{"formula": "Sn₂Bi₂Te₅", "sg": "Cm", "xc": "r2SCAN", "mean Bi-site bond distance (CN = 6) [Å]": 3.167}